MgZnSi2As4 [I-4]; LDA; electron effective mass 0.10 m_e
MgCdC2N4 [R-3m], 1 + 1 superlattice; TASK; electron effective mass 0.95 m_e
rhombohedral Pb4SnSTe4 [No. 160]; LDA (remark: doubtful: the gap is so narrow that the bands may be inverted); electron effective mass 0.11 m_e
BiNbO4 [Cmc21]; PBEsol (remark: doubtful); electron effective mass 0.78 m_e
rhombohedral Ba3La4O9 [No. 146]; MGGAC; electron effective mass 0.76 m_e
Cd3Hg2SeTe4 [R3m]; TASK; electron effective mass 0.06 m_e
trigonal Cd3HgS3Se [No. 156]; r2SCAN; electron effective mass 0.10 m_e
monoclinic Mo4TeSSe6 [No. 8]; HSE06+D3(BJ) (remark: doubtful); electron effective mass 0.45 m_e
tetragonal Ag2ScInS4 [No. 82]; PBEsol; electron effective mass 0.35 m_e
monoclinic YTlTeS [No. 12]; LDA (remark: doubtful); electron effective mass 0.65 m_e
CoAsO4 [C2/m]; MGGAC; electron effective mass 1.17 m_e
triclinic Ag2Au2Br3Cl5 [No. 1]; r²SCAN+D3(BJ); electron effective mass 1.01 m_e
Na2InGaSe4 [I-4]; r²SCAN+D3(BJ)-ATM; electron effective mass 0.24 m_e
cubic Cs2CdSnBr6 [No. 225]; r2SCAN; electron effective mass 0.25 m_e
Zn2Cd2Se2TeS [P1]; HSE06; electron effective mass 0.13 m_e
rhombohedral CsRbK2ZnAs2 [No. 160]; r2SCAN; electron effective mass 0.28 m_e